First-principles data

Crystal  System  Functional  Remark  log10 of the ratio of the uptake rate on Cu(111) to that on SiO2 at 150 °C
clean Cu(111) surface versus an a-SiO2 surface with 4.1 OH groups per nm²  initial uptake of (cyclopentadienyl)tris(dimethylamido)hafnium after the inhibitor methanethiol (100 Pa; a layer with a one-molecule gap in each cell wherever it stays), precursor partial pressure 10 Pa  transition-state theory on optB88-vdW//r²SCAN+rVV10 (no better than guessing on published processes)  r2SCAN+rVV10 missed its lab check on sticking probabilities; first steps on ideal surfaces, not a film's selectivity; one patch of a glass that a learned potential made; the slab has a lower form; this approach missed its lab check on selectivity  -5.6